Simulation summary

O vacancy near the interface of SiO2 on relaxed Si0.75Ge0.25(001), 2-coordinated site (all Si) in amorphous SiO2, 0.0 Å away from interface 1
functional: HISS
remark: one site in one model; shallow levels aren't counted
stable charge state q for EF anywhere in the Si0.75Ge0.25 band gap: 0.00 e